We ran PBEsol on Ta<sub>4</sub>Co<sub>3</sub>IrGe<sub>4</sub> [R3m, no. 160] and found that its ΔE<sub>mix</sub> vs. P-43m TaCoGe and P-43m TaIrGe is 14.60 meV atom⁻¹.